Calculated properties

1. TiV2C2 [Immm], dilute As solute: r²SCAN E_sol(As_C) 2.52 eV, C-site substitutional solution enthalpy of As at solute saturation 4.05 eV, volume change per As atom substituting for C 13.8 Å^3
2. Nb10C7 [C2/m, monoclinic], dilute solid solution of arsenic: r²SCAN E_sol(As_C) 1.66 eV, C-site substitutional solution enthalpy of As at solute saturation 3.01 eV, volume change per As atom substituting for C 12.0 Å^3